Within r2SCAN+D3(BJ), Be₈SeO₇ (space group P3m1, No. 156) (remark: doubtful: it includes the strain energy of another functional's geometry) is found to have a mixing enthalpy with respect to P63mc BeO and P63mc BeSe of 260.2 meV/atom. Within hybrid DFT (HSE06), Ba₃MoO₆ (space group C2/m, No. 12) (under biaxial strain of +1% in the (010) plane) is found to have a calculated bandgap of 3.30 eV. Y3GaAlN5 (space group R3m) (on the lattice of In3GaAlN5) was studied in DFT (PBEsol), where its calculated bandgap equals 1.55 eV. Within MS-PBEl, K2Li2SeTe (space group P4mm) is found to have an average volume per atom of 28.2 A^3/atom. Within hybrid DFT (HSE06), Mg2Pb3S3Se2 (space group R-3m) (+1% biaxial strain in the (10-10) plane) (remark: without LO-TO splitting) is found to have a maximum zone-center phonon frequency (no LO-TO splitting) of 303 cm^-1. Within DFT (r2SCAN), HfNH (space group F4̄3m, No. 216) (remark: without LO-TO splitting) is found to have a maximum zone-center phonon frequency (no LO-TO splitting) of 1205 cm^-1. Li₃Ti₃Ir₃SnSi₂ (space group Imm2, No. 44) (under biaxial strain of +0.75% in the (100) plane) was studied in DFT (r2SCAN), where its lowest Γ-point phonon frequency excluding acoustic modes (imaginary reported as negative) equals 99.17 cm^-1. Within TM, InAl2PAs2 (space group I-4m2) (-2% uniaxial strain along [110]) is found to have a strain energy E_s of 1.892 meV/atom and an axial stress under uniaxial loading (tensile positive) of -1.246 GPa. Within hybrid DFT (HSE06), SrPtAs (space group P6̄m2, No. 187) (remark: doubtful: it includes the strain energy of another functional's geometry) is found to have a relative energy vs. the P63/mmc polymorph of -7.29 meV/atom. Within PET-MAD-S 1.6 (machine-learned potential), Ba₆Sr₂MgCa₃ (space group Imm2, No. 44) (+1.5% uniaxial strain parallel to [100]) is found to have an average volume per atom of 52.9 A^3/atom. HgGa₄P₄Se (space group R3m, No. 160) (+1.5% biaxial (0001) strain at constant perpendicular cell length) was studied in r2SCAN+D3(BJ), where its strain energy E_s equals 5.625 meV/atom and its avg. in-plane stress (+ = tension) equals 2.711 GPa. Rh₃Sn (space group Pm3̄m, No. 221) was studied in PBEsol+DMFT, where its long-time d-shell moment in the paramagnet (maximum over sites) equals 0.105 Bohr magnetons, its largest instantaneous d-shell magnetic moment equals 1.231 Bohr magnetons and its quasiparticle mass enhancement 1/Z equals 1.181. Within DFT (PBEsol), Nb6C2ON3 (space group Cm) is found to have a D(E) averaged from about 0.4 eV below to about 0.4 eV above E_F of 0.152 states/eV per atom, a Hill shear modulus of 165.5 GPa, a Hill-averaged Young's modulus of 416.5 GPa, a highest zone-center phonon frequency of the computed cell of 727.1 cm^-1, a mixing enthalpy with respect to Amm2 Nb₃CN₂ and Amm2 Nb₃CO₂ of -50.73 meV/atom and a ν_VRH of 0.258. Within DFT (r2SCAN), InSbO₃ (space group R3m, No. 160) is found to have a lattice parameter a of 5.961 angstrom, a cell length c of 7.695 angstrom, a mass per unit volume of 5.987 g/cm3, a mean nearest-neighbour (NN) spacing of 2.016 angstrom, a shortest Sb–neighbor distance in the first coordination shell of 1.997 angstrom and a first-shell Sb bond distance (max.) of 1.997 angstrom. Within LDA (VWN), V₂O (space group P3̄m1, No. 164) (using the Ti₂O cell parameters) is found to have a D(E) averaged from about 0.2 eV below to about 0.2 eV above E_F of 1.402 states/eV per atom and a ⟨v_F⟩ of 2.680 10⁵ m/s. Within hybrid DFT (HSE06), GaNbO₄ (gallium orthoniobate) (space group C2/m, No. 12) (under biaxial strain of +3% in the (010) plane) is found to have a lowest Γ-point phonon frequency excluding acoustic modes (imaginary reported as negative) of 118.7 cm^-1.